Calculated properties

Q: What does CCSD(T)//ωB97X-D3(BJ) give for SiF⁻ formation by electron attachment to gas-phase SiHF with loss of a neutral hydrogen atom (remark: not checked against measurements)?
A: The reaction threshold energy from thermochemistry at 0 K is 2.33 eV.

Task: estimate the PBE0-D3(BJ)//ωB97X-D3(BJ) result for the gas-phase dissociative ionization e⁻ + TaClBr2 → TaBr2⁺ + Cl + 2 e⁻ (remark: not checked against measurements; a ground state's spin is unsure).
Answer: reaction threshold energy from thermochemistry at 0 K 12.31 eV

Task: estimate the r²SCAN-D4//ωB97X-D3(BJ) result for the gas-phase dissociative ionization e⁻ + WO2F → WO2 + F⁺ + 2 e⁻ (remark: not checked against measurements).
Answer: reaction threshold energy from thermochemistry at 0 K 23.89 eV

Task: estimate the CCSD(T)//ωB97X-D3(BJ) result for the appearance of H⁺ from gaseous RhH(CO) under electron impact (co-products: Rh(CO) + 2 e⁻) (remark: not checked against measurements; some of this molecule's thresholds have a large triples correction).
Answer: reaction threshold energy from thermochemistry at 0 K 16.48 eV

Task: estimate the ωB97M-V//ωB97X-D3(BJ) result for the reaction CF2CFCF2(g) + e⁻ → C2F3⁺(g) + CF2(g) + 2e⁻ (parent molecule: pentafluoroallyl radical) (remark: not checked against measurements; a ground state's spin is unsure).
Answer: reaction threshold energy from thermochemistry at 0 K 13.14 eV

Q: What does r²SCAN-D4//ωB97X-D3(BJ) give for the gas-phase DI channel e⁻ + TiOBr → 2e⁻ + TiBr⁺ + O (remark: not checked against measurements; an electronic state is unsure)?
A: The reaction threshold energy from thermochemistry at 0 K is 14.12 eV.

Task: estimate the B2GP-PLYP-D3(BJ)//ωB97X-D3(BJ) result for the gas-phase dissociative electron attachment e⁻ + Zn(CH2SiMe3)Cl → Zn(CH2SiMe3) + Cl⁻ (remark: not checked against measurements).
Answer: reaction threshold energy from thermochemistry at 0 K 1.10 eV

Q: What does ωB97M-V//ωB97X-D3(BJ) give for the gas-phase electron-impact dissociative ionization BF3(NH3) + e⁻ → NH3⁺ + BF3 + 2e⁻ (remark: not checked against measurements)?
A: The reaction threshold energy from thermochemistry at 0 K is 10.95 eV.